Simulation summary

According to r2SCAN+rVV10, a 3-layer stack of H-MoTe2 in AbA BcB AbA stacking (stacking order: bottom → top, anions: uppercase, doping: symmetric dual gate, carrier temperature: 300 K, geometry: fixed) (remark: not checked against measurements) has a share of the carriers on layer 1 from the bottom with 1×10¹³ electrons per cm² of 0.36, a share of the carriers on layer 2 from the bottom with 1×10¹³ electrons per cm² of 0.29, a share of the carriers on layer 3 from the bottom with 1×10¹³ electrons per cm² of 0.36, a share of the carriers on layer 1 from the bottom with 3×10¹³ electrons per cm² of 0.38, a share of the carriers on layer 2 from the bottom with 3×10¹³ electrons per cm² of 0.23 and a share of the carriers on layer 3 from the bottom with 3×10¹³ electrons per cm² of 0.38.

At the rev-vdW-DF2 level, a 3-layer stack of MoS2 in AbA BcB AbA stacking (sites lettered from the bottom, anions in capitals, doped by two symmetric gates, carriers at 300 K, atoms held fixed) (remark: not checked against measurements) shows a share of the carriers on layer 1 from the bottom with 1×10¹³ electrons per cm² of 0.32, a share of the carriers on layer 2 from the bottom with 1×10¹³ electrons per cm² of 0.36, a share of the carriers on layer 3 from the bottom with 1×10¹³ electrons per cm² of 0.32, a share of the carriers on layer 1 from the bottom with 3×10¹³ electrons per cm² of 0.34, a share of the carriers on layer 2 from the bottom with 3×10¹³ electrons per cm² of 0.31 and a share of the carriers on layer 3 from the bottom with 3×10¹³ electrons per cm² of 0.34.